First-principles data

KCe2Br6 in C2/m; hybrid DFT (HSE06); calculated E_gap: 0.65 eV
monoclinic Ba2Ca2Ga3 in C2/m; DFT (r2SCAN); total magnetic moment per atom: 0.05 Bohr magnetons per atom
La2YSnC in P4/mmm; DFT (r2SCAN); number of electrons in occupied 5p states per Sn atom: 3.1; normalized first moment of the occupied Sn 5p projected density of states about EF: -1.95 eV; number of electrons in occupied 2p states per C atom: 3.2; normalized first moment of the occupied C 2p projected density of states about EF: -2.08 eV
monoclinic Ba2Mg3Ge4 in C2/m; DFT (r2SCAN); incompressibility: 47 GPa
triclinic C14H8Cl2N2O in P-1; r2SCAN+rVV10; atomic volume: 10.7 Å³ per atom
RbAgPo in P63/mmc; r2SCAN+rVV10; electron effective mass for density of states calculations: 0.042 m_e; effective conduction band density of states (300 K): 2.2e+17 cm^-3; energy separation to the next conduction band: 0.62 eV; mh: 0.33 m_e; density of states effective mass of holes: 0.79 m_e; hole effective density of states (Nv) at 300 K: 1.8e+19 cm^-3
bikitaite (Li2Al2Si4O11(OH)2·H2O) in P1; DFT (r2SCAN); E_hull: 84 meV/atom; cohesion energy: 5.50 eV atom⁻¹; mass density: 2.33 g cm⁻³ [observed: density 2.28 g/cm³ (bikitaite, calculated from X-ray cell)]
CsLiGd2O4 in Cmcm; DFT (r2SCAN); maximum local spin magnetic moment μ_spin within a sphere: 6.85 μB; E(best non-AM order) − E(best AM order): -3.3 meV per magnetic atom
V5Si2P in I4/mcm; DFT (r2SCAN); real relative permittivity (n² − k²) at 633 nm: 1.1; imaginary dielectric function ε2(633 nm): 21
trigonal GdMg2MnH8 in P-3m1, 155Gd Mössbauer spectrum; DFT (r2SCAN); Gd isomer shift relative to the SmPd3 source: 0.63 mm/s; electric quadrupole interaction parameter eQV_zz for gadolinium: -14.21 mm/s; main component Vzz of the EFG tensor at Gd: -32.3 ×10²¹ V/m²; (Vxx − Vyy)/Vzz at the Gd site: 0.00
monoclinic La2NiPt in P2_1/m; DFT (r2SCAN); elastic modulus c11: 88.8 GPa; elastic modulus c12: 68.7 GPa; elastic modulus c13: 60.0 GPa; elastic modulus c22: 92.1 GPa; elastic modulus c23: 61.6 GPa; elastic modulus c33: 97.7 GPa
monoclinic KLaP2S6 in P2_1/c; DFT (r2SCAN); La quadrupolar coupling constant CQ (absolute value): 18.6 MHz; maximum lanthanum nuclear quadrupole resonance (NQR) frequency: 3.94 MHz
hexagonal TiMoGaC in P6_3mc; DFT (r2SCAN); Ti 3d projected DOS at the Fermi level (states/eV per Ti atom): 0.64; Mo 4d projected DOS at the Fermi level (states/eV per Mo atom): 0.71; Ga 4s projected DOS at the Fermi level (states/eV per Ga atom): 0.009; Ga 4p projected DOS at the Fermi level (states/eV per Ga atom): 0.19; C 2p projected DOS at the Fermi level (states/eV per C atom): 0.061
orthorhombic ZnVO3 in Cmcm; r2SCAN+U; elastic modulus c11: 224 GPa; elastic modulus c12: 101 GPa; elastic modulus c13: 57.6 GPa; elastic modulus c22: 222 GPa; elastic modulus c23: 102 GPa; elastic modulus c33: 238 GPa
C2H10GaN in C2/c; r2SCAN+rVV10; average Bader charge of N: -1.15 e; average Bader charge of H: -0.06 e; average Bader charge of Ga: 1.20 e; average Bader charge of C: 0.29 e
Pt9Al2Sn in P4/mmm; DFT (r2SCAN); unscreened Drude plasma frequency ħω_p: 2.91 eV; minimum Drude plasma frequency over polarization directions: 2.15 eV; lowest plasmon energy ħω_pl: 23.42 eV; solar absorptance of an opaque sample: 40 %; VLT (10 nm film): 10 %; hyperbolic bandwidth: 0.00 eV
orthorhombic Ba3In2WO9 in Immm; DFT (r2SCAN); energy separation between the two highest valence bands: 0.22 eV
cubic Y3Co4Si4 in I-43m; DFT (r2SCAN); Y 4d projected DOS at the Fermi level (states/eV per Y atom): 0.42; Co 3d projected DOS at the Fermi level (states/eV per Co atom): 0.47; Si 3p projected DOS at the Fermi level (states/eV per Si atom): 0.20
C40 MoSi2; DFT (r2SCAN); enthalpy of formation: -0.44 eV atom⁻¹ [observed: MoSi2 (I4/mmm): formation enthalpy -131.4 kJ/mol (298 K)]
tetragonal GaSn2Bi in P4/mmm; r2SCAN+rVV10; main component Vzz of the EFG tensor at Bi: 10.9 ×10²¹ V/m²; (Vxx − Vyy)/Vzz at the Bi site: 0.00; Bi quadrupolar coupling constant CQ (absolute value): 111 MHz; maximum bismuth nuclear quadrupole resonance (NQR) frequency: 18.6 MHz
V2NiGa in P4/mmm; DFT (r2SCAN); L*: 78; CIE a*: 2; CIELAB b* (+ yellow, − blue): 1; chroma C*: 2
Ti5WFe4 in P4/mmm; DFT (r2SCAN); shear modulus G: 94.5 GPa; Young's modulus of elasticity: 246 GPa; Poisson ratio: 0.30; mass density: 8.03 g cm⁻³; bulk modulus: 204 GPa; universal anisotropic index: 0.09
Ti2Fe2RuIrGa2 in P-4m2; DFT (r2SCAN); total spin magnetization with SOC: 0.55 μB per formula unit
Fe4Te3S in P4mm; r2SCAN+rVV10; valence-band separation Ev1 − Ev2 within the VBM spin channel: 0.33 eV
hexagonal Zr4N3S in P6_3/mmc; DFT (r2SCAN); elastic modulus c11: 373 GPa; elastic modulus c12: 138 GPa; elastic modulus c13: 146 GPa; elastic modulus c33: 367 GPa; elastic modulus c44: 161 GPa
orthorhombic TiCu5Zn6 in Immm; DFT (r2SCAN); average Bader charge of Ti: 1.25 e; average Bader charge of Cu: -0.26 e; average Bader charge of Zn: 0.01 e
Cu2GeS3 in Cmc21; DFT (r2SCAN); pressure coefficient of the band gap dE_g/dP: 52.4 meV/GPa; calculated band-gap deformation potential dE_g/d ln V: -4.27 eV; calculated direct band gap deformation potential ∂Eg,dir/∂ln V: -4.27 eV; bulk modulus: 81.5 GPa
hexagonal La2IrAl3 in P6_3/mmc; DFT (r2SCAN); first-neighbor distance r(Ir–Al): 2.67 angstrom; first-neighbor distance r(La–Al): 3.13 angstrom
ZrNb2Ru5B2 in Cmmm; DFT (r2SCAN); real relative permittivity (n² − k²) at 633 nm: 23; imaginary dielectric function ε2(633 nm): 34
cubic NiCu in Fd-3m; DFT (r2SCAN); enthalpy of formation: 0.11 eV atom⁻¹
orthorhombic Ba5GeSb2 in Pnma; r2SCAN + SOC; valence-band spin splitting Δv: 0.00 meV; spin-splitting parameter α of the valence band: 0.00 eV Å; spin splitting of the conduction band: 0.00 meV; conduction-band spin-splitting coefficient α: 0.00 eV Å
orthorhombic Sc6Mg5Sn in Cmmm; DFT (r2SCAN); total magnetic moment per atom: 0.00 Bohr magnetons per atom